| Formula | Symmetry | Case | experimental value | Functional | Work function [eV] |
|---|---|---|---|---|---|
| Ta(310) slab | Im-3m | - | Ta (bcc, Im-3m): work function 4.19 eV | DFT (r2SCAN) | 3.84 |
| Ba2Au | P-3m1 | (0001) surface | - | DFT (PBE) | 2.46 |